{"compound": "Ru2ZrGe", "space_group": "P4/mmm, No. 123", "method": "r²SCAN", "remark": "doubtful: the cell and its end members may not have kept one structure", "mixing enthalpy with respect to Pm-3m RuGe and Pm-3m RuZr [meV atom⁻¹]": -121.4}